Simulation summary

compound	symmetry	system	functional	remark	result
dissociation RuO(Me-amd)* → RuO* + Me-amd* on the Ru(0001) surface	-	Me-amd: N,N'-dimethylacetamidinate	RPBE//rev-vdW-DF2	this method puts whole depositions too far uphill	reaction energy with each species adsorbed separately -0.38 eV
a-InGaZnO4 model prepared by cooling at 270 K/ps	-	In atom (with a share of the trapped electrons; neighbours O at 2.07, 2.17 and 2.43 Å; nearest metal Zn at 2.87 Å; 2.94 Å from the defect) at an O vacancy holding one H (charge -1; as H on metal; the missing O was bonded to 1 In, 1 Ga and 2 Zn; nearest metals Ga at 1.9 Å, Zn at 2.4 Å, Zn at 2.5 Å, In at 2.9 Å and Ga at 3.4 Å)	HSE06 on r2SCAN geometries	such values missed their lab check, which had only other elements; a learned potential made the glass; it may ionize in a larger cell; metals trap two of the electrons, and in HSE06 such forms are almost never as stable as charge +1	C_Q(¹¹⁵In) -462 MHz; asymmetry parameter of the nuclear quadrupole interaction 0.81
beta-silicon nitride	-	Au_Si, charge 0, spin 1/2, about C1 symmetry, nucleus: Si with 4 N at 1.69 to 1.74 Å, 1.69 Å from the atom with the most spin, the lower in isotropic coupling's size of 2 such	PBEsol on HSE06 geometries	the ground state is unsure; the isotropic part lacks core polarization	²⁹Si a_iso 5.35 MHz; anisotropic part b of the silicon-29 hyperfine interaction (where A∥ = a + 2b) -1.33 MHz
the gas-phase dissociative electron attachment e⁻ + HfCl3(NiPr2) → HfCl3 + NiPr2⁻	-	-	ωB97M-V//ωB97X-D3(BJ)	not checked against measurements	thermodynamic threshold (T = 0 K) 3.60 eV
otherwise H-covered Si(001)-2×1	-	reaction Si3H8(g) → Si2H5* + SiH3* (dissociative adsorption) at the two atoms of one dimer (bare Si and bare Si), 2.36 nm² cell	transition-state theory on r2SCAN+rVV10	this method missed its lab check on barriers; a lower path may exist	log10 k (s⁻¹) for barrier crossing from the adsorbed state, 800 °C 10.4; log10 k (s⁻¹) for barrier crossing from the adsorbed state, 1000 °C 10.8
gaseous CH3N(CH3)CHCHN(CH3)CH3	-	10 Pa diluted in 100 Pa N2	unimolecular rate theory on r2SCAN-D4//PBE0-D3(BJ)	the same calculation in ωB97M-V missed its lab check on main-group rates; faster routes may be missing	log10 of the upper-bound overall first-order rate of one-step unimolecular decomposition in s⁻¹ at 100 °C -8.9; log10 of the upper-bound overall first-order rate of one-step unimolecular decomposition in s⁻¹ at 200 °C -2.8; log10 of the upper-bound overall first-order rate of one-step unimolecular decomposition in s⁻¹ at 300 °C 1.1; log10 of the upper-bound overall first-order rate of one-step unimolecular decomposition in s⁻¹ at 400 °C 3.8; conservative (lower-bound) decomposition temperature, total one-step unimolecular rate of 0.01 s⁻¹ 220 °C
the gas-phase reaction Al(iPr-amd)(CH3)2 → Al(CH3)2 + iPr-amd	-	iPr-amd: N,N'-diisopropylacetamidinate	r2SCAN+rVV10//PBE0-D3(BJ)	not checked against measurements	ΔH_298K of reaction 485.8 kJ/mol
first intermediate in the aqueous cleavage of the Sn-O bond of Sn(OH)3-OSn(OH)2CH3 (a cluster model of a tin-oxo resist) by HF	-	3 further explicit waters, etchant at 1 mol/L, a path on which the metal first binds the new group; at this point: with the bond whole and a new group other than water on the metal	B3LYP-D4/C-PCM	-	r(Sn–O_leaving) 2.031 Å; new Sn–F bond length 2.028 Å; ∠(new ligand–central atom–leaving group) 91 °
Si-doped monoclinic Hf0.5Zr0.5O2 (P21/c) with 6.25% of cation sites substituted	-	relaxed lattice parameters and positions (zero stress), one Hf15Zr15Si2O64 SQS, no configurational averaging	LDA	-	mean static dielectric constant at fixed strain 18.2; smallest principal static relative permittivity, strain-clamped 15.9; intermediate principal value of the clamped static dielectric tensor 18.5; largest eigenvalue of the static dielectric tensor at fixed strain 20.3
formation of CF3C(O)CC(CF3)O* and H* from an adsorbed hfac ligand on the Ir(111) facet	-	hfac: hexafluoroacetylacetonate	RPBE//rev-vdW-DF2	-	forward barrier E_a,fwd, referenced to the adsorbed reactant 0.65 eV
amorphous SiO2 surface bearing 4.1 OH groups per nm²	-	MoO2Cl2 adsorbed on a full inhibitor layer of 1,3-dimethylimidazol-2-ylidene (bound by IMe + H* → C5H9N2*; 0.7 per nm²), supercell area 1.45 nm², p_gas = 10 Pa	transition-state theory on optB88-vdW//r2SCAN+rVV10	not checked against measurements; one patch of a glass that a learned potential made; the slab has a lower form; with estimated vibrations	log10 of the equilibrium fractional coverage by the intact molecule at 400 °C, ignoring reactions -2.8
gaseous LaCp2	-	name: bis(cyclopentadienyl)lanthanum	ωB97M-V//ωB97X-D3(BJ)	not checked against measurements; spin-contaminated	electron affinity at the fixed neutral geometry 0.26 eV
a-In–Ga–Zn–O with cation ratio In:Ga:Zn = 2:1:1	-	O atom (bonded to 3 In; 3.93 Å from the defect) at an O vacancy holding two H (charge +2; as one H on metal and a hydroxyl; the missing O was bonded to 4 In; nearest metals In at 2.0 Å, In at 2.3 Å, In at 2.4 Å, In at 2.7 Å and In at 3.6 Å)	LAK on r2SCAN geometries	such values missed their lab check; a learned potential made the glass	¹⁷O quadrupolar coupling constant C_Q -4.77 MHz
initially bare Ni(100), after adsorbing 4.2 N per nm²	-	0.96 nm² cell	r2SCAN+rVV10	its electronic state is in doubt; this method missed its lab check on level shifts	Φ 5.27 eV; ΔΦ relative to the unmodified surface 0.22 eV
slab model of the orthorhombic Pca21 ZrO2 (111) surface (free-standing, 5 cation layers)	-	polar axis ∥ c, double-sided H2O adsorption at 4 per 46 Å² per face	one-shot HSE06 on r2SCAN+rVV10 orbitals and geometries	not checked against measurements; some molecules are loosely bound and turn easily; sensitive to the arrangement of H; the k-mesh can miss a band edge	ionization energy at the positive polar face 5.38 eV; ionization potential of the negatively polarized surface 8.46 eV; P+ surface electron affinity 0.83 eV; χ (P⁻ surface) 3.90 eV; calculated band-gap energy (counting any surface states) 4.56 eV
interstitial N at the coincidence interface of C54 TiSi2(001) with two sheets of graphene	-	one solute atom per 0.59 nm², matched at 1:4 surface cells, rotated by 0.1°, graphene strained by -2.8% and -3.4%, with a the shortest axis and c the longest	rev-vdW-DF2	the same calculation in r2SCAN missed its lab check; an idealized interface, with no sites tried inside the graphene	solute-induced change in the work of separation per solute atom in the Rice-Wang model, solute on the TiSi2 side after fracture (negative = embrittling) -0.35 eV
bixbyite indium oxide	Ia-3, cubic	Fe_In, q = 0, S = 5/2, 6-fold coordinated In site with a mean O–In distance of 2.19 Å, approximate C2 symmetry	PBEsol on HSE06 geometries	-	total iron spin population 4.05 electrons; total indium spin population 0.06 electrons; total oxygen spin population 0.89 electrons
amorphous HfO2 surface bearing 6.7 OH groups per nm²	-	dichlorobis(cyclopentadienyl)hafnium adsorbed on a full inhibitor layer of acetic acid (bound by AcOH + OH* → C2H3O2* + H2O; 6.7 per nm²), 1.19 nm² periodic slab model	transition-state theory on HSE06-D3(BJ)//r2SCAN+rVV10	not checked against measurements; one patch of a glass that a learned potential made; with estimated vibrations	k_B T² d ln k_des/dT for molecular desorption at 250 °C 0.87 eV; log10[k_des,mol (s⁻¹)] at 150 °C 7.3; log10[k_des,mol (s⁻¹)] at 250 °C 9.3; log10[k_des,mol (s⁻¹)] at 350 °C 10.6
clean wurtzite ZnO(10-10) surface	-	etch step CH3F(g) → CH3 (on 1 O) + F (on 2 Zn) (CH3F breaking its C-F bond), lateral cell size: 1.34 nm²	r2SCAN+rVV10	-	calculated E_gap (thin slab, incl. surface states, before reaction) 1.23 eV; calculated gap between the highest occupied and lowest unoccupied levels of the thin slab at the TS, including surface states 1.24 eV; calculated post-reaction thin-slab bandgap (products adsorbed, surface states included) 1.25 eV
gaseous WOCl3⁺	-	cation of: trichlorooxotungsten	ωB97M-V//ωB97X-D3(BJ)	-	spin multiplicity of the ground state 1
3-layer stack of WSi2N4 in AbBcBbA BcCaCcB CaAbAaC stacking	-	stacking order: bottom → top, anions: uppercase	HSE06 on r2SCAN+rVV10 geometries	not checked against measurements	fraction of the CBM state localized on layer 2 from the bottom 0.00 %; fraction of the CBM state localized on layer 3 from the bottom 100 %
amorphous Al2O3/amorphous InGaZn4O7 heterostructure	-	O atom (bonded to 1 H at 0.96 Å, 1 Al at 1.90 Å and 1 In at 2.26 Å; bonded to the added H; 1.2 Å into the amorphous Al2O3 from the interface) at an O vacancy with added 2 H (charge +2; 0.1 Å into the amorphous Al2O3 from the interface) in a stack	HSE06	one small model of the interface; includes a wider rearrangement of the stack; atoms move off their sites	O IAO charge (ground state) -0.77 e
gas-phase insertion pathway from IrCl3 + SiH2 to Ir(SiH2Cl)Cl2	-	-	r2SCAN-D4//ωB97X-D3(BJ)	the same calculation in ωB97M-V missed its lab check on transition metals' reaction enthalpies; strong spin-orbit coupling is left out	298 K reaction enthalpy -424.7 kJ/mol
AlN (wurtzite), Li content 2.08% and Si content 4.17% of cation sites	-	relaxed lattice parameters and positions (zero stress), one Al45Si2LiN48 SQS, no configurational averaging	r2SCAN+rVV10	-	average Born effective charge of Al perpendicular to the c axis 2.54 e; mean BEC of Al along c 2.69 e; average Born effective charge of Si perpendicular to the c axis 3.06 e; mean BEC of Si along c 3.19 e; average Born effective charge of Li perpendicular to the c axis 0.88 e; mean BEC of Li along c 0.95 e
wz-CoO(0001) with 5.7 bridging OH nm⁻², as a model of the native oxide on cobalt	-	reaction O-H* + Ru(EtCp)2 → O-Ru(EtCp)* + EtCpH (Ru(EtCp)2 = bis(ethylcyclopentadienyl)ruthenium), 1.40 nm² periodic slab model	rev-vdW-DF2//r2SCAN+rVV10	not checked against measurements; this method nearly closes the oxide's gap	reaction energy before product desorption, relative to the separated reactants 0.21 eV; reaction energy including product desorption, relative to the separated reactants 0.97 eV; energy cost of desorbing the volatile by-product 0.76 eV
Si dangling bond (backed by two N and one O) near the interface of SiO2 on Si3N4	-	0.7 Å into the amorphous Si3N4 from interface 2, Fermi level at the VBM of amorphous Si3N4, against H2 molecules	r²SCAN	one site in one model; not checked against measurements	E^f (q = 0), H-passivated site as reference 1.70 eV; E^f (q = -1), H-passivated site as reference 3.42 eV
the reaction cyclo[C(CH2CH3)(O)CHCHCHCH]* + O* → cyclo[C(CH2CH3)(O)CHCCHCH]* + OH* on Rh(211)	-	-	r2SCAN+rVV10//rev-vdW-DF2	the same calculation in rev-vdW-DF2 missed its lab check; a lower minimum lies just before the saddle; the slab's lower magnetic state isn't used	E_a relative to separately adsorbed reactants 0.87 eV
gaseous SCl3⁺	-	singlet, cation of: sulfur trichloride	ωB97X-D3(BJ)	-	stockholder (Hirshfeld) charge on S 0.45 e; per-atom Cl Hirshfeld charge 0.18 e
β-Ga2O3 (space group C2/m) doped with 1.6×10²¹ cm⁻³ La (4.17% substitution on the Ga sublattice)	-	dopants: neutral and periodic, site neighbors: 6 O, lattice: undoped r2SCAN, site symmetry: m, SOC: off	HSE06 on r2SCAN geometries	this method missed its lab check; other states lie between the host-like edges	calculated E_g(doped) − E_g(undoped), taken between host-like band edges 0.169 eV
non-crystalline In-Ga oxide of metal composition In:Ga = 1:1	-	O atom (neighbours Ga at 1.96 Å (which has 5 O), In at 2.10 Å (6 O), In at 2.27 Å (5 O), In at 2.37 Å (4 O); 2.84 Å from the defect) at an O vacancy (charge +1; the missing O was bonded to 2 In and 1 Ga; nearest metals In at 2.0 Å, Ga at 3.1 Å, In at 3.1 Å, Ga at 3.2 Å and Ga at 3.2 Å)	LAK on r2SCAN geometries	a learned potential made the glass; this form is never the stable one in HSE06	local s spin magnetization inside the PAW sphere 0.008 electrons; p spin population ρ_p inside the atom's PAW sphere 0.051 electrons
single Hf-for-Al substitution 2.2 Å under the mixed Al–Ir termination of IrAl(110)	-	-	BEEF-vdW on rescaled rev-vdW-DF2 geometries	the same calculation in rev-vdW-DF2 missed its lab check on pure metals	Hf_Al defect formation energy with chemical potentials from solid Hf and solid Al -0.02 eV; energy change on moving the impurity to this site from an equivalent site 4.4 Å below the surface -0.34 eV
W(110) with 5.3 Cl per nm² on its terrace	-	etch step *WCl5 + *Cl → WCl6(g) (the W is an adatom, and takes Cl from the terrace), 1.13 nm² cell	rev-vdW-DF2//r2SCAN+rVV10	not checked against measurements	energy of reaction with the products at infinite separation 5.57 eV; energy of reaction to the adsorbed products, desorption energy not included 2.67 eV; energy of the desorbed gaseous product relative to its adsorbed state 2.90 eV; reaction energy to the most stable adsorbed product state found 1.13 eV; energy cost of releasing the gaseous product from its lowest adsorbed form found 4.44 eV